{"formula": "rhombohedral lithium nickel fluoride (LiNiF3)", "sg": "R-3, rhombohedral", "xc": "r2SCAN+U", "density ρ [g/cm³]": 3.95}
{"formula": "orthorhombic lutetium nickel germanide (LuNiGe2)", "sg": "Immm, orthorhombic", "xc": "DFT (r2SCAN)", "density ρ [g/cm³]": 9.35, "E_compound − E_competing phases [meV atom⁻¹]": -22, "cohesive energy (E_coh) [eV per atom]": 4.85, "density of states at the Fermi energy [per eV per atom]": 0.34}
{"formula": "orthorhombic Mn-Co-Al compound Mn4Co3Al", "sg": "Amm2, orthorhombic", "xc": "DFT (r2SCAN)", "density ρ [g/cm³]": 7.22, "cohesive energy (E_coh) [eV per atom]": 4.08, "density of states at the Fermi energy [per eV per atom]": 0.28}
{"formula": "trigonal CrV3AsSe3", "sg": "P3m1, trigonal", "xc": "DFT (r2SCAN)", "density ρ [g/cm³]": 5.95, "cohesive energy (E_coh) [eV per atom]": 4.35}
{"formula": "monoclinic NiSiP", "sg": "P2_1/c, monoclinic", "xc": "DFT-PBE", "density ρ [g/cm³]": 4.80, "E_compound − E_competing phases [meV atom⁻¹]": 49, "cohesive energy (E_coh) [eV per atom]": 4.62, "density of states at the Fermi energy [per eV per atom]": 0.14}
{"formula": "orthorhombic NaH2F3", "sg": "Cmcm, orthorhombic", "xc": "DFT-PBE", "density ρ [g/cm³]": 1.87, "E_compound − E_competing phases [meV atom⁻¹]": 20, "cohesive energy (E_coh) [eV per atom]": 3.54}
{"formula": "PtI3Cl", "sg": "Pc", "xc": "r2SCAN+rVV10", "density ρ [g/cm³]": 6.28, "E_compound − E_competing phases [meV atom⁻¹]": 17, "cohesive energy (E_coh) [eV per atom]": 2.65}
{"formula": "orthorhombic potassium iron fluoride (K2FeF5)", "sg": "Pnma, orthorhombic", "xc": "r2SCAN+U", "density ρ [g/cm³]": 3.18, "E_compound − E_competing phases [meV atom⁻¹]": -15, "experimental value": "K2FeF5 (orthorhombic, Pn2_1a, Pna21): density = 3.16 g/cm³ (measured density)"}
{"formula": "tetragonal Ba2FeO3Br", "sg": "P4/nmm, tetragonal", "xc": "r2SCAN+U", "density ρ [g/cm³]": 5.69}
{"formula": "tetragonal Sr2Cu3O4Cl2", "sg": "I4/mmm, tetragonal", "xc": "DFT-PBE", "density ρ [g/cm³]": 4.20, "E_compound − E_competing phases [meV atom⁻¹]": 16, "cohesive energy (E_coh) [eV per atom]": 4.17, "density of states at the Fermi energy [per eV per atom]": 0.23}
{"formula": "monoclinic Sc-Pt-Sn compound ScPt2Sn2", "sg": "P2_1/m, monoclinic", "xc": "DFT (r2SCAN)", "density ρ [g/cm³]": 10.82, "cohesive energy (E_coh) [eV per atom]": 5.23, "density of states at the Fermi energy [per eV per atom]": 0.366}
{"formula": "orthorhombic BaAu2GeSe4", "sg": "I222, orthorhombic", "xc": "r2SCAN+rVV10", "density ρ [g/cm³]": 6.94, "E_compound − E_competing phases [meV atom⁻¹]": 13, "cohesive energy (E_coh) [eV per atom]": 3.86}
{"formula": "Sr2FeInO5", "sg": "Ima2", "xc": "DFT (r2SCAN)", "density ρ [g/cm³]": 5.57, "E_compound − E_competing phases [meV atom⁻¹]": 63, "cohesive energy (E_coh) [eV per atom]": 5.11}
{"formula": "Mn2Fe5Cu", "sg": "P4/mmm", "xc": "DFT (r2SCAN)", "density ρ [g/cm³]": 7.55, "cohesive energy (E_coh) [eV per atom]": 4.17, "density of states at the Fermi energy [per eV per atom]": 0.653}
{"formula": "monoclinic Na2C3O7", "sg": "C2, monoclinic", "xc": "DFT (r2SCAN)", "density ρ [g/cm³]": 2.27, "E_compound − E_competing phases [meV atom⁻¹]": 55, "cohesive energy (E_coh) [eV per atom]": 5.32}
{"formula": "cubic strontium hafnium zirconium oxide (Sr2HfZrO6)", "sg": "Fm-3m, cubic", "xc": "DFT-PBE", "density ρ [g/cm³]": 6.23, "E_compound − E_competing phases [meV atom⁻¹]": 44, "cohesive energy (E_coh) [eV per atom]": 6.72}
{"formula": "EuPdTe", "sg": "P63/mmc", "xc": "DFT-PBE", "density ρ [g/cm³]": 8.33, "E_compound − E_competing phases [meV atom⁻¹]": 2, "cohesive energy (E_coh) [eV per atom]": 3.83, "density of states at the Fermi energy [per eV per atom]": 0.16}
{"formula": "monoclinic barium lanthanum bismuth oxide (Ba2LaBiO6)", "sg": "C2/m, monoclinic", "xc": "DFT-PBE", "density ρ [g/cm³]": 6.84, "cohesive energy (E_coh) [eV per atom]": 5.29}
{"formula": "orthorhombic titanium niobium ruthenium arsenide (TiNb2Ru3As3)", "sg": "Imm2, orthorhombic", "xc": "DFT (r2SCAN)", "density ρ [g/cm³]": 8.15, "E_compound − E_competing phases [meV atom⁻¹]": 66, "cohesive energy (E_coh) [eV per atom]": 5.60, "density of states at the Fermi energy [per eV per atom]": 0.66}
{"formula": "cubic cesium potassium molybdenum fluoride (Cs2KMoF6)", "sg": "Fm-3m, cubic", "xc": "DFT-PBE", "density ρ [g/cm³]": 4.17, "E_compound − E_competing phases [meV atom⁻¹]": -14, "cohesive energy (E_coh) [eV per atom]": 4.21, "experimental value": "density = 4.32 g/cm³ (elpasolite, powder)"}
{"formula": "monoclinic Li3SbO4", "sg": "P2/c, monoclinic", "xc": "DFT-PBE", "density ρ [g/cm³]": 4.37, "E_compound − E_competing phases [meV atom⁻¹]": -38, "cohesive energy (E_coh) [eV per atom]": 4.33}
{"formula": "KAg3O2", "sg": "Ibam", "xc": "DFT (r2SCAN)", "density ρ [g/cm³]": 6.03, "E_compound − E_competing phases [meV atom⁻¹]": 16, "cohesive energy (E_coh) [eV per atom]": 3.03}
{"formula": "rhombohedral manganese palladium fluoride (MnPdF6)", "sg": "R-3, rhombohedral", "xc": "r2SCAN+U", "density ρ [g/cm³]": 4.62, "E_compound − E_competing phases [meV atom⁻¹]": -2}
{"formula": "Cs2NiO4", "sg": "Pnma", "xc": "r2SCAN+U", "density ρ [g/cm³]": 4.45, "E_compound − E_competing phases [meV atom⁻¹]": 280}